First-principles data

FePt5Ni6 (space group Immm)
functional: PBEsol
D(E) averaged from about 0.4 eV below to about 0.4 eV above EF: 1.315 states/eV per atom
spin polarization near EF: -33.38 %
maximum spin magnetic moment on a single atom: 2.988 Bohr magnetons

La4Ni3Bi8 (space group P-4m2)
functional: GAM
D(E) averaged from about 0.4 eV below to about 0.4 eV above EF: 0.781 states/eV per atom

TlPdF3 (space group Pm-3m), neutral Tl monovacancy, 40-atom simulation cell
functional: LDA
D(E) averaged from about 0.4 eV below to about 0.4 eV above EF: 0.284 states/eV per atom

HfZr4NbN6 (space group P3m1)
functional: r2SCAN
D(E) averaged from about 0.4 eV below to about 0.4 eV above EF: 0.333 states/eV per atom

MgTiCu4In2 (space group P4/mmm), Pd substituting for Cu, 1 in 16
functional: PBEsol
D(E) averaged from about 0.4 eV below to about 0.4 eV above EF: 0.355 states/eV per atom

MoRu5Co (space group P3m1), substitutional Cu impurity at the Ru site (site 4 of 10), 3.33% Cu doping
functional: PBEsol
D(E) averaged from about 0.4 eV below to about 0.4 eV above EF: 0.990 states/eV per atom
spin polarization near EF: -0.56 %
maximum spin magnetic moment on a single atom: 1.133 Bohr magnetons

YRu2Zn2C (space group P4/mmm)
functional: BLYP
D(E) averaged from about 0.4 eV below to about 0.4 eV above EF: 0.487 states/eV per atom

rock-salt GaTe (space group Fm-3m), Bi substituting for Ga, 1 in 27
functional: PBEsol
remark: doubtful
D(E) averaged from about 0.4 eV below to about 0.4 eV above EF: 0.462 states/eV per atom